According to hybrid DFT (HSE06), trigonal W5MoN6 (space group P3m1) has an atomic volume of 11.5 A^3/atom.
According to DFT (r2SCAN), hexagonal Ta2AlB (space group P63/mmc) has an atomic volume of 15.0 A^3/atom.